Computed values

We ran vdW-DF2 on LaCoPtSi2 (P4/nmm) and found that its electronic density of states near the Fermi level (within about 0.2 eV) is 0.560 states/eV per atom, its spin polarisation of the electronic states near the Fermi level is 10.88 % and its largest single-site spin moment (m_max) is 0.575 μB.

We ran PBEsol on ScV2In4 (I4/mmm) (at 8 GPa) and found that its computed band-gap energy is 0.00 eV.